According to DD-RSH-CAM, trigonal AlSi2C2N (#156) has a calculated electronic band gap of 2.84 eV.